Calculated properties

Task: estimate the B3LYP-D4/C-PCM result for the first intermediate of H2O2-mediated aqueous oxidation of the Ge-Si bond in GeH(OH)2-SiH3, a cluster representing SiGe (3 further explicit waters, etchant at 1 mol/L, multistep oxidation; at this point: with the bond whole).
Answer: Ge-Si distance (bond to the leaving group) 2.740 Å

Task: estimate the B3LYP-D4/C-PCM result for the first transition state in the aqueous oxidation of the Ge-Si bond of Ge(OH)2-Si on an edge of a ten-atom cage cut from silicon and capped with H, as on a (100) face, with Si elsewhere (a cluster model of SiGe) by HO2⁻ (3 further explicit waters, etchant at 1 mol/L, multistep oxidation; at this point: Si-O forms).
Answer: Ge-Si distance (bond to the leaving group) 2.414 Å and magnitude of the imaginary frequency 79 cm-1

Q: What does B3LYP-D4/C-PCM give for the first transition state in the aqueous oxidation of the Ge-Si bond of GeH3-SiH3 (a cluster model of SiGe) by H2O2 with F⁻ (3 further explicit waters, etchant at 1 mol/L, its parts already together, multistep oxidation; at this point: Si-F forms)?
A: The Ge-Si distance (bond to the leaving group) is 2.452 Å and the magnitude of the imaginary frequency is 117 cm-1.

Q: What does B3LYP-D4/C-PCM give for TS2, oxidation of Ge-Si by H2SO5 in water, cluster Ge(OH)3-SiH3 (model of SiGe) (3 further explicit waters, etchant at 1 mol/L, its parts already together, multistep oxidation; at this point: Ge-O forms, O-O breaks and 2 H transfers)?
A: The Ge-Si distance (bond to the leaving group) is 3.381 Å, the magnitude of the imaginary frequency is 482 cm-1, the Ge-O distance (forming bond) is 2.271 Å and the angle between the forming bond and the bond to the leaving group is 28 degrees.

Q: What does B3LYP-D4/C-PCM give for the first intermediate on the water route, promoted by NH3, for aqueous cleavage of the Ge–Si bond of Ge(OH)3–SiH3 (cluster model of SiGe) (3 further explicit waters, etchant at 1 mol/L, associative path; at this point: adduct)?
A: The Ge-Si distance (bond to the leaving group) is 2.401 Å.

Task: estimate the B3LYP-D4/C-PCM result for the 2nd intermediate in Ge-Si cleavage with NH2O⁻(aq) as the etching species and the Ge(SiH3)2(OH)-SiH3 cluster standing in for SiGe (3 further explicit waters, etchant at 1 mol/L, associative path; at this point: with the bond broken and a new group on the center).
Answer: Ge-Si distance (bond to the leaving group) 4.143 Å

Q: What does B3LYP-D4/C-PCM give for the first transition state in the aqueous cleavage of the Ge-Si bond of GeH-Si at a corner of a ten-atom cage cut from silicon and capped with H, as on a (111) face, with Si elsewhere (a cluster model of SiGe) by OH⁻ (3 further explicit waters, etchant at 1 mol/L, direct path with no adduct; at this point: Ge-O forms and Ge-Si breaks)?
A: The Ge-Si distance (bond to the leaving group) is 2.516 Å, the magnitude of the imaginary frequency is 98 cm-1, the Ge-O distance (forming bond) is 2.411 Å and the angle between the forming bond and the bond to the leaving group is 178 degrees.